Calculated properties

decomposition of adsorbed (CH3)2NNH2 to adsorbed N(CH3)2 and adsorbed NH2 on Rh(111) with 6.0 preadsorbed Cl atoms per nm² (1.01 nm² cell) was studied in r2SCAN+rVV10//rev-vdW-DF2 (remark: the same calculation in rev-vdW-DF2 missed its lab check on clean surfaces' barriers; the layer rearranges into a higher form than its reference, and a lower one may exist; any barrier to entering the layer is left out; the slab's lower magnetic state isn't used), where its energy of the transition state relative to the gas-phase reactant equals -0.87 eV.
Within RPBE//rev-vdW-DF2, the surface reaction SiH3Cl* → SiH2Cl* + H* on silicon-terminated NbSi2(10-12) precovered with 7.8 CH3/nm² (1.53 nm² cell) (remark: the surface itself rearranges; the layer rearranges into a higher form than its reference, and a lower one may exist; may include a further rebuilding of the surface; any barrier to entering the layer is left out) is found to have an energy of the transition state relative to the gas-phase reactant of 0.70 eV.
the reaction AlH3(N(CH3)3)* → AlH2(N(CH3)3)* + H* on Ru(0001) precovered with 3.1 Me-amd per nm² (1.59 nm² cell, Me-amd: N,N'-dimethylacetamidinate) was studied in RPBE//rev-vdW-DF2, where its energy of the transition state relative to the gas-phase reactant equals 0.51 eV.
H abstraction from adsorbed Mo((CH3)3CN)2(N(CH3)2)2, giving Mo(CH3C(CH2)(CH3)N)((CH3)3CN)(N(CH3)2)2* and H*, on Mo(110) at a CO precoverage of 9.1 nm⁻² (1.75 nm² cell) was studied in RPBE//rev-vdW-DF2 (remark: the barrier may be far too high, as the path may not begin at the reactant's lowest pose), where its energy of the transition state relative to the gas-phase reactant equals 3.29 eV.
Within optB88-vdW//rev-vdW-DF2, the reaction CoH(PF3)4* → CoH(PF3)3* + PF3* on the Co/Si termination of CoSi(100) precovered by PF3 at 2.6 per nm² (1.56 nm² cell) (remark: the same calculation in rev-vdW-DF2 missed its lab check on clean surfaces' barriers; any barrier to entering the layer is left out; an earlier saddle may be higher) is found to have an energy of the transition state relative to the gas-phase reactant of -1.08 eV.
the reaction chd* → cyclo[CH2CHCHCHCHCH]* + H* on Ir(111) precovered with 1.9 (MeCp) per nm² (1.61 nm² cell, chd: 1,3-cyclohexadiene) was studied in rev-vdW-DF2 (remark: this method missed its lab check on clean surfaces' barriers; any barrier to entering the layer is left out), where its energy of the transition state relative to the gas-phase reactant equals -1.53 eV.
SiH3N(CH3)2(ads) → N(CH3)2(ads) + SiH3(ads) on the Si-terminated (111) surface of CoSi2 at a CO precoverage of 3.6 nm⁻² (1.12 nm² cell) was studied in optB88-vdW//rev-vdW-DF2 (remark: the same calculation in rev-vdW-DF2 missed its lab check on clean surfaces' barriers; a lower path may have been missed; any barrier to entering the layer is left out), where its energy of the transition state relative to the gas-phase reactant equals -0.33 eV.
the SiHCl3* → SiHCl2* + Cl* step on a NiSi(111) slab with Ni/Si termination and 0.6 iPr-dad per nm² already adsorbed (1.54 nm² cell, iPr-dad: 1,4-diisopropyl-1,4-diazabutadiene) was studied in RPBE//rev-vdW-DF2 (remark: the path may rise further; any barrier to entering the layer is left out; only an estimate, as no saddle converged), where its energy of the transition state relative to the gas-phase reactant equals 0.73 eV.
the reaction IrCl3* → IrCl2* + Cl* on Si-terminated IrSi(011) (axes b < a < c) precovered with 19.1 Ir per nm² (1.57 nm² cell) was studied in optB88-vdW//rev-vdW-DF2 (remark: the same calculation in rev-vdW-DF2 missed its lab check on clean surfaces' barriers; the surface itself rearranges), where its energy of the transition state relative to the gas-phase reactant equals -5.86 eV.
Within rev-vdW-DF2, the Al(acac)Cl2* → AlCl2* + acac* step on the aluminum-terminated NiAl(100) surface (acac: acetylacetonate) (remark: this method missed its lab check; DFT didn't follow the whole path) is found to have an energy of the transition state relative to the gas-phase reactant of -2.67 eV.
Within optB88-vdW//rev-vdW-DF2, the reaction Al(CH3)2Cl* → Al(CH3)Cl* + CH3* on Al-terminated γ-TiAl(110) precovered with 8.8 CH3 per nm² (1.37 nm² cell) (remark: the same calculation in rev-vdW-DF2 missed its lab check on clean surfaces' barriers; the layer has a lower arrangement that the search missed; the barrier may be too high, as the path starts above the reactants' lowest state; the saddle has no imaginary mode on a rigid slab; the surface itself rearranges; counts from the reactant's rearranged layer; the top may be too high, as its layer is in a higher form than the reactant's; the search may have missed a lower arrangement of the layer; may include a further rebuilding of the surface; the layer is metastable; any barrier to entering the layer is left out; DFT didn't follow the whole path) is found to have an energy of the transition state relative to the gas-phase reactant of 0.18 eV.
Within optB88-vdW//rev-vdW-DF2, the surface reaction Si3H8* → SiH3SiHSiH3* + H* on silicon-terminated Mo3Si(110) precovered with 3.7 PF3/nm² (1.35 nm² cell) (remark: the same calculation in rev-vdW-DF2 missed its lab check on clean surfaces' barriers; the barrier may be too high, as the path starts above the reactants' lowest state; the layer rearranges into a higher form than its reference, and a lower one may exist) is found to have an energy of the transition state relative to the gas-phase reactant of -0.38 eV and an energy of the transition state less that on the clean surface, both relative to the gas of 1.08 eV.